Simulation summary

With rev-vdW-DF2, we obtain for the dissociation of adsorbed HCOOH into adsorbed CHOH and O on the Rh(111) surface precovered with 1.9 MeCp ligands per nm² (in-plane cell area 1.57 nm²) (remark: this method missed its lab check on clean surfaces' barriers) a forward activation barrier from the adsorbed reactant of 0.93 eV, a reverse reaction barrier with respect to separately adsorbed products of 0.84 eV and a transition-state energy referenced to the vapour-phase reactant of 0.30 eV.